Calculated properties

Mn2Co3Al (010) surface [Cmmm, no. 65] by PET-MAD, on structures that it relaxed and DFT didn't (remark: on the MnCo side of (010), next to Co and Mn) => barrier to splitting adsorbed N2 by a learned potential, which relaxed the structures 0.55 eV, energy of N2's fragments side by side by a learned potential, which relaxed the structures -2.41 eV
Mn2Co4GaGe (11-20) surface [R-3m, no. 166] by PET-MAD, on structures that it relaxed and DFT didn't (remark: on (11−20), next to Co and Mn) => barrier to splitting adsorbed N2 by a learned potential, which relaxed the structures 0.61 eV, transition-state energy for splitting N2 by a learned potential, which relaxed the structures -0.69 eV